ordered Bi2S2.5Te0.5 [C2/m] was studied in PET-OMAD-S (machine-learned potential), where its V/N equals 30.1 A^3/atom.
Within PBEsol, LiCdBiF6 [P3] (remark: doubtful: two programs disagree under PBEsol) is found to have a static k value of 24.9.
Within HSE06, Ag2GeTeO6 [R3] (in the Ag2SiTeO6 lattice) is found to have an avg. NN distance rNN of 1.980 Å and an average of the 6 shortest interatomic distances from the Ge site of 1.881 Å.
Within Stillinger-Weber (force field), Cd3Hg2Zn3S8 [P3m1] (under 1.5 GPa pressure) is found to have a lowest zone-centre optic mode frequency (negative when imaginary) of 28.08 cm^-1.